DFT results

surface reaction MoO2(C2H5)Br_ads → MoO2Br_ads + C2H5_ads over Mo(110) / harmonic transition-state theory on rev-vdW-DF2 (remark: this method missed its lab check on barriers) / decadic logarithm of the forward rate coefficient in s⁻¹ at 200 °C: 8.0 / decadic logarithm of the forward rate coefficient in s⁻¹ at 300 °C: 8.9 / decadic logarithm of the forward rate coefficient in s⁻¹ at 400 °C: 9.5 / log10 k_b (s⁻¹ per site, unit coverages) at 300 °C: 6.5
Nb4N5 (I4/m) / r²SCAN+rVV10//rev-vdW-DF2 (remark: not checked against measurements) / Gibbs formation energy at 200 °C under 1 bar N2, from solid Nb, harmonic phonons: -1.047 eV atom⁻¹ / Gibbs formation energy at 300 °C under 1 bar N2, from solid Nb, harmonic phonons: -0.995 eV atom⁻¹ / Gibbs formation energy at 400 °C under 1 bar N2, from solid Nb, harmonic phonons: -0.943 eV atom⁻¹
Cl + Sn system (two neutral atoms in free space), lowest-energy state found, μ > 0 for Sn(δ+) polarity / scalar-relativistic r²SCAN / μ(R = 2 Å): 0.07 D / μ(R = 2.2 Å): 1.34 D
Si (Fd-3m, cubic), ordered substitutional alloy with Te occupying 1/16 of the Si sites, neutral Si15Te supercell, space group F-43m, (111)[11-2] shear, all other stress components relaxed / DFT-r2SCAN / energy increase ΔE relative to the unsheared crystal at 38.5% shear strain: 212.7 meV/atom / energy increase ΔE relative to the unsheared crystal at 42% shear strain: 248.2 meV/atom / energy increase ΔE relative to the unsheared crystal at 45.5% shear strain: 284.3 meV/atom
a-InGaZnO4 obtained at a quenching rate of 270 K ps⁻¹, O atom (neighbours Ga at 1.87 Å (which has 4 O), Zn at 2.07 Å (3 O), Zn at 2.09 Å (4 O), Zn at 2.14 Å (5 O); 3.24 Å from the defect) at interstitial H (charge -1; as H on metal; nearest metals Zn at 1.7 Å, In at 1.8 Å, Zn at 2.9 Å, Ga at 3.2 Å and In at 3.4 Å) / HSE06 ΔSCF on r²SCAN geometries (remark: not checked against measurements; a learned potential made the glass; usually not the lowest form at this charge; includes a lasting rearrangement of the glass; without the cell's charged background, about 0.2 eV higher per unit of positive charge) / core-electron binding energy shift ΔCEBE of O 1s from the O mean in the defect-free film: 0.17 eV
surface step TaI* + H* → Ta* + HI* over Si-terminated TaSi2(10-12) / harmonic transition-state theory on optB88-vdW//rev-vdW-DF2 (remark: the same calculation in rev-vdW-DF2 missed its lab check on barriers) / log10 of the forward rate constant in s⁻¹ at 200 °C, per site at unit coverages: -15.1 / log10 of the forward rate constant in s⁻¹ at 300 °C, per site at unit coverages: -10.1 / log10 of the forward rate constant in s⁻¹ at 400 °C, per site at unit coverages: -6.6 / log10 k_b (s⁻¹ per site, unit coverages) at 300 °C: 11.9
a-HfO2 with a surface OH coverage of 6.7 per nm², methoxo(methyl)bis(methylcyclopentadienyl)hafnium adsorbed on a full inhibitor layer of butylphosphonic acid (bound by BuPO3H2 + OH* → PC4H10O3* + H2O; 3.3 per nm²), less one molecule per cell,, A = 1.19 nm² per cell / optB88-vdW//r²SCAN+rVV10 (remark: not checked against measurements; one patch of a glass that a learned potential made) / adsorption energy for molecular (undissociated) adsorption, negative if favorable: -1.40 eV
gaseous CH3F, 10 Pa in 100 Pa N2 / unimolecular rate theory on ωB97M-V//PBE0-D3(BJ) (remark: this method missed its lab check on main-group rates) / log₁₀ of the overall single-step unimolecular decomposition rate (s⁻¹) at 100 °C: -42.8 / log₁₀ of the overall single-step unimolecular decomposition rate (s⁻¹) at 200 °C: -31.1 / log₁₀ of the overall single-step unimolecular decomposition rate (s⁻¹) at 300 °C: -23.4 / log₁₀ of the overall single-step unimolecular decomposition rate (s⁻¹) at 400 °C: -18.1
3C-SiC (F-43m), Gd on C's site / DFT-HSE06 (remark: a less sure level; a lower state may be missing; a charge may not be stable; not checked against measurements; 4f levels left out) / transition level ε(1+/2+) measured from the VBM: 1.59 eV / transition level ε(1+/2+) measured down from the CBM: 0.64 eV
gas-phase ligand-exchange reaction CuI + AlCl3 → CuCl + AlCl2I / CCSD(T)//ωB97X-D3(BJ) (remark: not checked against measurements) / H(products) − H(reactants) at 298 K: 53.1 kJ mol⁻¹
H3PO4-induced splitting of Si(OH)3-NHCH3 (SiCN model cluster) at its Si–N bond under aqueous conditions, associative attack at 1 molar etchant, with 3 more water molecules included explicitly / r²SCAN-D4/SMD//B3LYP-D4 (remark: this method missed its lab check) / Gibbs free energy of association of the separated reactants into the reactant complex at 25 °C: -31.5 kJ mol⁻¹ / relative Gibbs energy of TS1 (Si-O formation, 25 °C, separated reactants taken as zero): -16.1 kJ mol⁻¹ / free energy ΔG of the reaction intermediate referenced to infinitely separated reactants (adduct, 25 °C): -45.2 kJ mol⁻¹ / relative Gibbs energy of TS2 (Si-N cleavage and H transfer, 25 °C, separated reactants = 0): -17.2 kJ mol⁻¹ / ΔG_PC relative to isolated reactants (T = 25 °C): -90.6 kJ mol⁻¹
Sc + Ti system (two neutral atoms in free space), lowest-energy electronic solution found, vs. two non-interacting atoms / scalar-relativistic CCSD(T) (remark: not checked against measurements) / interaction energy at a separation of 1.3 Å: 18.85 eV / interaction energy at a separation of 1.4 Å: 11.41 eV / interaction energy at a separation of 1.5 Å: 6.618 eV / interaction energy at a separation of 1.6 Å: 3.668 eV / interaction energy at a separation of 1.8 Å: 0.779 eV
the gas-phase reaction Si(CH3)3(OC(CF3)(CHC(CF3)(O))) → Si(CH3)3(OC(CF3)(CHCO)) + CF3 / optB88-vdW//PBE0-D3(BJ) (remark: not checked against measurements) / 298 K enthalpy of reaction: 317.1 kJ mol⁻¹
the gas-phase dissociation CdO → Cd + O / CCSD(T)//ωB97X-D3(BJ) (remark: not checked against measurements; the neutral has a lower form) / bond dissociation energy (BDE) at 0 K: 0.62 eV
amorphous SiO2 of low density, reaction Si-O + HF → Si-F + H-O of one molecule with one Si-O bond, at one 1.62 Å bond picked as typical, with the attacked Si bonded to 4 O, and the leaving O to 2 Si at an angle of 125° to the bond, in the product / r²SCAN+rVV10 (remark: the glass is a bond-switching model; the attacked bond doesn't fully break) / interatomic distance from the attacked Si center to the leaving-group O: 1.83 Å / distance between the attacked Si and the F of the molecule: 1.67 Å / distance of the transferred hydrogen atom from the molecule's fluorine atom: 2.46 Å / O(leaving)–H(transferred) distance: 1.01 Å
tetragonal HfO2 (P42/nmc) with cation sites 3.12% occupied by Sn and O sites 3.12% vacant, uncompensated, fully relaxed Hf31SnO62 supercell, one special quasi-random structure / r²SCAN+rVV10 (remark: this method missed its lab check; the cell is held, and may deform if free; linear only in small fields; functionals disagree widely) / ε_r^S (static, mean): 58.6 / smallest principal value of ε_r^S (static): 19.5 / second-largest principal static permittivity at constant strain: 68.2 / ε_max^S (static, largest principal value): 88.1
Sc + Te system (two neutral atoms in free space), lowest-energy electronic solution found, vs. two non-interacting atoms / scalar-relativistic r²SCAN (remark: not checked against measurements) / interaction energy at a separation of 1.2 Å: 79.92 eV / interaction energy at a separation of 1.3 Å: 53.69 eV / interaction energy at a separation of 1.4 Å: 36.39 eV / interaction energy at a separation of 1.5 Å: 24.47 eV / interaction energy at a separation of 1.6 Å: 15.83 eV / interaction energy at a separation of 1.8 Å: 4.945 eV
decomposition of adsorbed Rh(acac)3 to adsorbed Rh(acac)2 and adsorbed acetylacetonate on the rhodium (111) surface precovered with 5.1 oxygen atoms per square nanometer, 1.57 nm² cell, acac: acetylacetonate / harmonic transition-state theory on RPBE//rev-vdW-DF2 (remark: DFT didn't follow the whole path; may be too fast, as any rise to the separated fragments isn't counted; the reactant is unbound in this method, so this means little) / decadic logarithm of the forward rate coefficient in s⁻¹ at 200 °C: 5.4 / decadic logarithm of the forward rate coefficient in s⁻¹ at 300 °C: 7.0 / decadic logarithm of the forward rate coefficient in s⁻¹ at 400 °C: 8.1
Si_2O≡Si dangling bond near the Si(001)/Al2O3 interface, 0.6 Å into the Si from interface 1, the upper (001) face of Si against Al2O3, total charge 0, reaction: Si• + H2 → Si-H + H / r²SCAN + harmonic transition-state theory (remark: one path at one site in one model; the released atom ends up bonded, not free; may include a change elsewhere in the stack; only H's modes are counted; no tunnelling; the same calculation in HSE06 missed its lab check) / forward-rate isotope ratio, H over D, at T = 125 °C: 4.5 / forward-rate isotope ratio, H over D, at T = 400 °C: 2.8
gas-phase dissociation Zr(OiPr) → Zr + OiPr / ωB97M-V//ωB97X-D3(BJ) (remark: not checked against measurements; an atom's spin-orbit lowering may be too small) / bond dissociation energy (BDE) at 0 K: 4.84 eV
Ge(100)-(2×1) surface made up of H–Ge–Ge–OH dimers with all OH groups on one side of the row, band of the torsion of CH3 bonded to N (mixed with the skeletal bend at Hf bonded to three N and O; 2 modes per cell) at the reacting site after the step O-H* + Hf(NMe2)4 → O-Hf(NMe2)3* + HNMe2, in-plane cell area of 1.3 nm² / DFT-PBEsol (remark: the product may have lower forms) / intensity-weighted ⟨ν̃_harm⟩: 273 cm-1
P42/nmc tetragonal Hf0.5Zr0.5O2, Ga on 6.25% of cation sites, compensating O vacancies on 1.56% of O sites, fully relaxed Hf15Zr15Ga2O63 supercell, one special quasi-random structure / DFT-r2SCAN (remark: not checked against measurements; the tetragonal cell has distorted in this method) / smallest of the three pseudocubic lattice parameters: 5.067 Å / intermediate axis length of the pseudocubic unit cell: 5.078 Å / length of the longest pseudocubic cell edge: 5.206 Å
reaction cyclo[CH(SiCl3)CHCHCHCH]* → (Cp)* + SiCl3* on Si-terminated NbSi2(10-12) / harmonic transition-state theory on optB88-vdW//rev-vdW-DF2 (remark: the same calculation in rev-vdW-DF2 missed its lab check on barriers) / decadic logarithm of the forward rate coefficient in s⁻¹ at 200 °C: -2.0 / decadic logarithm of the forward rate coefficient in s⁻¹ at 300 °C: 0.6 / decadic logarithm of the forward rate coefficient in s⁻¹ at 400 °C: 2.5 / log10 k_b (s⁻¹ per site, unit coverages) at 300 °C: -2.8 / common logarithm of the reaction probability per molecule striking the surface from the gas at 300 °C: -6.9
gaseous [AlH3]2, name: aluminium trihydride dimer / B2GP-PLYP-D3(BJ)//ωB97X-D3(BJ) (remark: not checked against measurements) / EA_ad (rearranged anion structure): 0.35 eV / vertical detachment energy of the rearranged anion: 2.25 eV